Computed values

Q: What does PBEsol give for Mg2GeO2S2 [No. 8] (+2.4% biaxial strain in the (001) plane)?
A: The hole mass (harmonic mean over directions) is 0.697 m_e, the energy relative to the unstrained cell is 7.137 meV/atom and the mean in-plane stress, positive in tension is 3.146 GPa.

Task: estimate the PBE result for LaBiSc2O6 [P3m1].
Answer: hole mass (harmonic mean over directions) 1.626 m_e